According to r2SCAN+rVV10, the band of the rock of SiH3 bonded to Ge (4 modes per cell) at the reacting site after the step Si2H6(g) → SiH3* + SiH3* (at neighbouring atoms of two dimers in one row (bare Ge and bare Ge)) on Si(001)-2×1 with adsorbed H on all spectator sites (cell covering 2.4 square nanometres) (remark: not checked against measurements; this method's intensities are noisy on Si and Ge, and weak ones by twofold or more; the product may have lower forms) has a surface-normal component of the infrared intensity per cell of 2.0 km/mol.